Simulation summary

Task: estimate the r2SCAN result for Co₃Ni₂Zn [P4/mmm, No. 123].
Answer: net magnetization 0.00 μB per atom

Q: What does r2SCAN give for Ta₅PdSi₂ [I4/mcm, No. 140]?
A: The mass density is 13.66 g/cc, the energy relative to competing phases is 105 meV atom⁻¹, the cohesive energy is 7.10 eV per atom and the DOS at the Fermi level is 0.72 per eV per atom.

Task: estimate the r2SCAN+U result for manganese monoxide [P4₂/mnm, No. 136].
Answer: net magnetization 0.00 μB per atom

Q: What does r2SCAN+U+rVV10 give for MnSnI₄ [C2/m, No. 12]?
A: The E_form is -0.67 eV per atom.

Q: What does r2SCAN give for ZrReB [Pmma, No. 51]?
A: The net magnetization is 0.00 μB per atom.

Q: What does r2SCAN give for Li₄Ca₃Si₂N₆ [P1̄, No. 2]?
A: The net magnetization is 0.00 μB per atom.

Task: estimate the r2SCAN result for FrCsSe2 [P-62m].
Answer: net magnetization 0.00 μB per atom

Q: What does PBE give for SrNi₃O₄ [Pm3̄n, No. 223]?
A: The E_form is -1.23 eV per atom.

Task: estimate the r2SCAN result for HfAu₂ [I4/mmm, No. 139] (spin-restricted).
Answer: V/N 18.4 Å³ per atom

Task: estimate the r2SCAN result for Na₂Ir₄CdGe₃ [P4mm, No. 99].
Answer: mass density 10.38 g/cc, cohesive energy 4.56 eV per atom and DOS at the Fermi level 0.28 per eV per atom

Q: What does r2SCAN give for TiIrP [P6₃mc, No. 186]?
A: The V/N is 14.7 Å³ per atom.

Task: estimate the r2SCAN+U result for Mn₂CrF₆ [C2/m, No. 12].
Answer: mass density 3.98 g/cc